{"formula": "Ni6Ge2Si", "sg": "P-62m", "xc": "DFT-r2SCAN", "density of states within about 0.2 eV of the Fermi level [states/eV per atom]": 0.296}
{"formula": "MgPb2Sn2Se5", "sg": "Imm2", "case": "neutral selenium-site vacancy (next to 4 Pb and 2 Sn), 30-atom cell", "xc": "DFT-r2SCAN", "mean outward shift of the defect site's first shell of neighbours [Å]": -0.130, "largest shift of a host atom [Å]": 0.320}